crystal, symmetry, system, functional, remark, mean electron mass [electron masses]
SiGe, "P-6m2, #187", +1.5% biaxial strain in the (10-10) plane, PBEsol, doubtful: the gap is so narrow that the bands may be inverted, 0.34
C4S6, P21/c, -2% biaxial strain in the (010) plane, r2SCAN+D3(BJ), -, 1.64
Rb3TaTe4, I-43m, "+3.6% biaxial strain in the (001) plane, other dimensions held", HSE06, -, 0.82
C₄H₅N₃O₂, "P1, #1", at 2 GPa, MN12-SX, doubtful, 1.84
silicon(IV) bromide (SiBr₄), "I-43m, #217", at 1 GPa, PBEsol+D3(BJ), -, 1.26
wurtzite-stannite CZGeS, -, -, PBEsol, -, 0.13
C₆Br₆, "P2₁/c, #14", +1.5% biaxial strain in the (100) plane, r2SCAN+D3(BJ), -, 0.62
BaBi2O4, Cmcm, -, r²SCAN, -, 0.62
IrSbTe, "P2₁3, #198", +1% biaxial strain in the (111) plane, r²SCAN, -, 0.98
AgH₂OCl, "Pmma, #51", -, r²SCAN, -, 0.38
C₆H₁₂Cl₂HgN₄Se₃, "P-1, #2", -, r2SCAN+rVV10, -, 1.36
BaRhAsO6, P-31c, -, MS0, -, 2.69